| compound | space group | case | functional | result |
|---|---|---|---|---|
| Sr2Te5Cl2 | Cmcm | wavelength: 633, thickness: 10 | DFT (r2SCAN) | reflectance contrast between polarisations at 633 nm 78 points |
| LiZnSn | F-43m | - | DFT (r2SCAN) | reflectance contrast between polarisations at 633 nm 0 points; CIELAB a* − b* -27 |